Calculated properties

Calculations on Ta at the Σ3 (111)[1-10] symmetric tilt grain boundary in bcc W (substitutional (W replaced), solute loading 5.75 atoms per nm²) with r²SCAN + Landauer transport (remark: this method missed its lab check on pure metals' clean boundaries; the functionals differ widely on the added resistance; may not be converged) yield a ΔRA relative to the clean boundary of 0.070 fΩ m², an areal resistance of 1.54 fΩ m², an average electron reflection coefficient of 56.5 % and a Landauer G/A of 0.3678 ×10¹⁵ S/m².
Calculations on Mn at the Σ3(111)[1-10] coherent twin boundary in fcc Ir (substitutional (Ir replaced), solute loading 1.3 atoms per nm²) with LDA + Landauer transport (remark: the same calculation in r2SCAN missed its lab check on pure metals' clean boundaries; what a magnetic solute adds depends strongly on the functional; may not be converged) yield a ΔRA relative to the clean boundary of 0.0483 fΩ m², an areal resistance of 0.144 fΩ m², an average electron reflection coefficient of 21.7 % and a Landauer G/A of 1.506 ×10¹⁵ S/m².